Simulation summary

DFT-r2SCAN predicts that a (11-20) slab of zinc metal (P63/mmc) (15.7 Å slab, relaxed in the 1×1 cell, cut between atomic planes 1.30 Å apart, on one of the slab's two faces, for the outermost Zn atom) (remark: may depend on the slab's thickness) has an outward relaxation relative to the bulk-terminated position of -0.24 Å, a lateral displacement from the bulk site, lower of 2 distinct values of 1.14 Å, a lateral relaxation from the bulk lattice site (higher of 2 distinct values) of 1.24 Å, a Bader charge of 0.01 e, a nearest-neighbor Zn–Zn bond length, minimum of 2 distinct values of 2.474 Å and a shortest Zn-Zn distance, higher of its 2 distinct values of 2.478 Å.

DFT-r2SCAN predicts that a (10-11) slab of elemental magnesium (P63/mmc) (17.0 Å thick slab, relaxed (1×1) surface, cleaved between atomic layers 2.02 Å apart, Mg atom 2.40 Å below the topmost atom) has an outward relaxation relative to the bulk-terminated position of 0.05 Å, an in-plane shift Δr∥ from the bulk lattice site of 0.01 Å and a shortest Mg-Mg interatomic distance of 3.165 Å.

DFT-r2SCAN gives the (001) surface of TiGe2 (Fddd) (C54 structure, axes b < a < c, 17.5 Å slab, relaxed in the 1×1 cell, cut between atomic planes 2.19 Å apart, with Ti and Ge outermost on both sides, for the Ti atom 2.36 Å below the outermost atom) (remark: the slab may have begun to change phase, so it may depend on the thickness) an outward relaxation relative to the bulk-terminated position of -0.04 Å, an in-plane shift Δr∥ from the bulk lattice site of 0.00 Å, a Bader charge of 1.24 e and a d_min(Ti-Ge) of 2.598 Å.

DFT-r2SCAN gives the (100) surface of CdTe (F-43m) (19.7 Å slab, relaxed in the 1×1 cell, cut between atomic planes 1.64 Å apart, with Te outermost on one side and Cd on the other, on the side cut with Te outermost, for the outermost Te atom) (remark: the clean faces are a reconstruction, which may need heat to form; may depend on the slab's thickness) an outward relaxation relative to the bulk-terminated position of 0.03 Å, an in-plane shift Δr∥ from the bulk lattice site of 0.00 Å, a Bader charge of -0.31 e, a d_min(Te-Cd) of 2.813 Å and a magnetic moment on the atom of 0.43 μB.

DFT-r2SCAN predicts that a (11-22) slab of aluminium nitride (P63mc) (wurtzite structure, 18.4 Å slab, relaxed in the 1×1 cell, a corrugated cut whose sides interlock by 0.31 Å, with Al outermost on one side and N on the other, on the side cut with Al outermost, for the outermost N atom) (remark: may depend on the slab's thickness) has an outward relaxation relative to the bulk-terminated position of -0.01 Å, an in-plane shift Δr∥ from the bulk lattice site of 0.21 Å, a Bader charge of -2.31 e, a d_min(N-Al) of 1.775 Å and a magnetic moment on the atom of 0.05 μB.

DFT-r2SCAN gives the (111) surface of ZrN (Fm-3m) (15.9 Å slab, relaxed in the 1×1 cell, cut between atomic planes 1.32 Å apart, with N outermost on one side and Zr on the other, on the side cut with Zr outermost, for the N atom 1.28 Å below the outermost atom) (remark: r2SCAN probably overstates the clean faces' magnetism) an outward relaxation relative to the bulk-terminated position of 0.00 Å, an in-plane shift Δr∥ from the bulk lattice site of 0.00 Å, a Bader charge of -1.99 e, a d_min(N-Zr) of 2.269 Å and a magnetic moment on the atom of 0.01 μB.